Calculated properties

With r2SCAN, we obtain for PdNi$_{2}$V$_{2}$ in P4/mbm a mean Bader charge (V) of 1.09 e, a mean Bader charge (Ni) of -0.77 e and a mean Bader charge (Pd) of -0.65 e.